Simulation summary

DFT-r2SCAN run on Mg2CdZnTe2Se2 (space group Pmm2) finished: mean distance from Se to its 4 nearest neighbours = 2.602 Å
DFT-r2SCAN run on Mg2Sb2SeS3I2 (space group Cm) finished: mean distance from Se to its 4 nearest neighbours = 2.864 Å, mean distance from S to its 4 nearest neighbours = 2.677 Å
DFT-HSE06 run on Rh2Bi2SeS (space group P21) finished: mean distance from Se to its 4 nearest neighbours = 2.567 Å, mean distance from S to its 4 nearest neighbours = 2.516 Å
DFT-r2SCAN run on Cu2ZnSnSe2S2 (space group Cmm2, #35) finished: mean distance from Se to its 4 nearest neighbours = 2.467 Å
DFT-PBEsol run on Mg2Cd4Se3STe2 (space group P1, #1) finished: mean distance from Se to its 4 nearest neighbours = 2.625 Å
DFT-r2SCAN run on Ag2ZnSiSe3S (space group Pmn21, #31) finished: mean distance from Se to its 4 nearest neighbours = 2.521 Å
DFT-r2SCAN run on CdHg3Se2STe (space group Cm) finished: mean distance from Se to its 4 nearest neighbours = 2.686 Å, mean distance from S to its 4 nearest neighbours = 2.596 Å
DFT-r2SCAN run on Zn3STeSe (space group Cc, #9) finished: mean distance from Se to its 4 nearest neighbours = 2.467 Å, mean distance from Te to its 4 nearest neighbours = 2.618 Å
DFT-r2SCAN run on PbCd3SeS3 (space group Cm) finished: mean distance from Se to its 4 nearest neighbours = 2.735 Å, mean distance from S to its 4 nearest neighbours = 2.624 Å
DFT-r2SCAN run on Sc2SnSe2S2 (space group Cm, #8) finished: mean distance from Se to its 4 nearest neighbours = 2.797 Å, mean distance from S to its 4 nearest neighbours = 2.676 Å
DFT-r2SCAN run on Li2InAlSe2S2 (space group C2, #5) finished: mean distance from Se to its 4 nearest neighbours = 2.514 Å, mean distance from S to its 4 nearest neighbours = 2.420 Å
DFT-r2SCAN run on Cd4Hg2S3Se3 (space group Cm, #8) finished: mean distance from Se to its 4 nearest neighbours = 2.651 Å
DFT-r2SCAN run on Cd3SeS2 (space group Cmc21, #36) finished: mean distance from Se to its 4 nearest neighbours = 2.654 Å
DFT-PBEsol run on Mg2Cd4SeSTe4 (space group C2) finished: mean distance from Se to its 4 nearest neighbours = 2.693 Å, mean distance from S to its 4 nearest neighbours = 2.591 Å
DFT-r2SCAN run on AgInTeSe (space group I212121) finished: mean distance from Se to its 4 nearest neighbours = 2.658 Å
DFT-HSE06 run on Cd6SeS3Te2 (space group C2, #5) finished: mean distance from Se to its 4 nearest neighbours = 2.670 Å, mean distance from S to its 4 nearest neighbours = 2.579 Å